Task: estimate the PBEsol result for WHfO4 [Pnc2, orthorhombic].
Answer: mean atomic volume 11.6 Å³/atom